Q: What does PBEsol give for a symmetric [11̄0] tilt grain boundary on the (112) plane of C11b MoSi₂ containing W in place of Mo (1.22 at/nm² of solute) (remark: not checked against measurements; the solute's site lies off the boundary plane)?
A: The lowest segregation energy relative to the same kind of site in bulk MoSi₂ (negative if bound) is -0.04 eV.